Compound, Space group, Case, Functional, Remark, Result
interstitially dissolved carbon at the asymmetric 22° boundary between (10 -9 -1 7) and (5 -11 6 7) facing planes in hcp ruthenium, -, "number 9 of 101 candidate sites, most stable first, ranked by a machine-learned force field, solute areal density 0.84 nm⁻²", r²SCAN + Landauer transport, this method missed its lab check on pure metals' clean boundaries; it moved off that site as it relaxed, excess specific resistance relative to the clean boundary 0 fΩ m²; area-normalized resistance 0.662 fΩ m²; mean electron reflection probability for incidence from the (10 -9 -1 7) grain 50.7 %; mean electron reflection probability for incidence from the (5 -11 6 7) grain 51.8 %; Landauer–Büttiker conductance per unit area 0.7745 ×10¹⁵ S/m²
"HfO2(-111) (monoclinic, fluorinated surface, 18.3 F/nm²)", -, "ligand transfer F* + GeCl4 → Cl* + GeFCl3, which hands Cl to a top Hf atom (originally bonded to 5 F and 3 O), 1.31 nm² surface cell", HSE06-D3(BJ)//r²SCAN+rVV10, "r2SCAN+rVV10 missed its lab check on barriers; other bonds change too; the product has a lower form; the starting site has a lower form; the surface is metastable, as it has a lower form", "overall activation energy with desorption included, taken as the largest climb from any state to a later one 1.87 eV"
Si DB (SiO2≡Si•) near the SiO2/strained Si0.75Ge0.25(110) interface (Si0.75Ge0.25 lattice-matched to Si), -, "1.4 Å into the amorphous SiO2 from interface 1, total charge 0, reaction: Si-H + HF → Si-F + H2", r²SCAN+rVV10, one path at one site in one model; the products have a lower arrangement; not checked against measurements, backward barrier 2.07 eV; EFS − EIS -0.62 eV
polar Pca2₁ HfO2 containing Sc on 18.8% of cation sites together with compensating O-site vacancies on 4.69% of O sites, -, "σ = 0, Hf26Sc6O61 SQS (one configuration), monodomain, direction 1 = longest axis, direction 3 = +P defined from the fluorite structure", hybrid DFT (HSE06), not checked against measurements; the polar phase is strongly distorted; a more distorted form of the stress-free polar phase is lower, e31 0.04 C m⁻²; e32 -0.86 C m⁻²; e15 0.01 C m⁻²; e24 0.75 C m⁻²
single silicon adatom on the silicon/zirconium-terminated (111) face of CrB-structured ZrSi, -, "bulk-terminated, minimum-surface-energy termination", PBEsol + transition-state theory with r²SCAN vibrations, the same calculation in r2SCAN missed its lab check on pure metals' adatoms; the path runs obliquely to this direction, "log10 D_defect (cm²/s) at 300 °C, ∥ [1-10] -10.2; log10 [δ_sD_s (cm³/s)] along [1-10], 100 °C, stoichiometric compound -26.6; log10 [δ_sD_s (cm³/s)] along [1-10], 300 °C, stoichiometric compound -21.1; log10 [δ_sD_s (cm³/s)] along [1-10], 400 °C, stoichiometric compound -19.6"
α-Al2O3, R-3c, "Ca on Al's site, in its lowest form at each charge", DFT (r2SCAN), not checked against measurements, "V_rel (q = -1, EF = VBM) 12.6 Å³; V_rel (q = -1, EF = CBM) 4.6 Å³; slope of defect formation energy vs. (001) biaxial tensile strain, charge state -1, Fermi level at VBM -473 meV/%; ∂E_form/∂ε for [100] uniaxial loading with free lateral relaxation, tensile strain positive, charge -1, Fermi energy at the VBM -167 meV/%"
H2O adsorbed on the Co/Si termination of CoSi2(110), -, -, RPBE//rev-vdW-DF2, the same calculation in rev-vdW-DF2 missed its lab check on binding energies, adsorption free energy in the harmonic approximation at 200 °C and 10 Pa 0.86 eV; adsorption free energy in the harmonic approximation at 300 °C and 10 Pa 1.07 eV; adsorption free energy in the harmonic approximation at 400 °C and 10 Pa 1.27 eV
gaseous SeMe(NHMe)⁻, -, "doublet, in loosely held pieces, anion of: methyl(methylamido)selenium", ωB97X-D3(BJ), the ion is at best metastable, Se Hirshfeld charge -0.64 e; Hirshfeld spin population on the Se atom 0.00
free-standing (110) slab of polar orthorhombic (Pca21) Hf0.5Zr0.5O2 with 8 cation layers, -, "1 NH3 adsorbed for every 37 Å² of each face, alternately stacked Hf and Zr planes, polar direction parallel to c", LDA on r²SCAN+rVV10 geometries, not checked against measurements, "surface energy (mean of both faces, relative to the crystal and free NH3 at 0 K) 1.05 J m⁻²; E − E_ref (ref.: bulk monoclinic P21/c with isolated NH3 at 0 K) 344.3 meV per cation; energy of the uncleaved crystal above the bulk monoclinic phase (space group P21/c) 43.9 meV per cation; energy of adsorption on the initially bare film, per NH3 (negative when energetically favoured) -1.696 eV"
an O vacancy with added NH near the interface of amorphous SiO2 on amorphous InGaZnO4 (model 2), -, 5.7 Å into the amorphous SiO2 from interface 2, HISS, one site in one model; shallow levels aren't counted, stable charge state across the a-InGaZnO4 band gap 0.00 e
pristine Mo(110), -, "MoCl5 adsorbed on a full inhibitor layer of 1-octanethiol (bound by OctSH → C8H17S* + ½ H2; 5.9 per nm²), less one molecule per cell,, 1.54 nm² supercell", r²SCAN+rVV10, "not checked against measurements; it binds more strongly between the inhibitors; the adsorbed precursor is ionized, so this holds only at about one per cell; the reference layer relaxed to a lower form", molecular ΔE_ads (negative for binding) -1.57 eV
gas-phase reaction GeMe3(iPr) → GeHMe3 + propene, -, -, r²SCAN-D4//PBE0-D3(BJ), not checked against measurements, 298 K reaction enthalpy 104.0 kJ mol⁻¹
La2Ni2In, Pbam, "r2SCAN structure, axes c < a < b", r²SCAN + Boltzmann transport with a constant mean free path, this method missed its lab check; so anisotropic that a polycrystal's value can lie far from the mean, apparent carrier density 1/(e·abs(⟨RH⟩)) at 295 K 1.79 ×10²² cm⁻³; Hall mobility at 295 K divided by the mean free path in nm 1.62 cm2/V·s
GaAs (gallium(III) arsenide), No. 216, "Ga vacancy at the Ga-core 30° Shockley partial, Burgers vector 1/6⟨112⟩, line along ⟨110⟩, glide plane (111), core structure: glide set, with its core atoms paired along the line, one defect per 16.0 Å of line", DFT (r2SCAN), "this method missed its lab check in Si; includes the potential of a charged line, which depends on the cell", "defect–dislocation binding energy at midgap EF, q = -1 at the core and q = -2 in the bulk, positive for attraction 1.61 eV; defect–dislocation binding energy for q = +1, positive for attraction 2.21 eV; defect–dislocation binding energy for q = -1, positive for attraction 1.79 eV"
a regular O atom near the interface of amorphous HfO2 on amorphous InGa3Zn2O8, -, "3.0 Å into the amorphous HfO2 from interface 2, total charge +1, reaction: O-H → H on another O, sought towards the channel's middle", hybrid DFT (HSE06), one path at one site in one model; not checked against measurements, ETS − EIS 1.40 eV; backward barrier 1.28 eV; EFS − EIS 0.12 eV
an adlayer of CH3O on Cu(111), -, 0.9 nm² cell, rev-vdW-DF2, -, "surface work function at 1.1 adsorbates/nm² 4.55 eV; mean net charge per adsorbate from Bader analysis, coverage 1.1 per nm² -0.56 e; surface work function at 3.3 adsorbates/nm² 3.91 eV; mean net charge per adsorbate from Bader analysis, coverage 3.3 per nm² -0.58 e; surface work function at 4.4 adsorbates/nm² 3.68 eV; mean net charge per adsorbate from Bader analysis, coverage 4.4 per nm² -0.58 e"